formula & symmetry & system & functional & lowest Γ-point phonon frequency excluding acoustic modes (imaginary reported as negative) [cm^-1] \\
\hline
Ba2LaBiO6 & C2/m & - & HSE06 hybrid DFT & 53.26 \\
3R-TaS2 & R3m & -2% uniaxial strain along [0001] & r2SCAN+D3(BJ) & 234.3 \\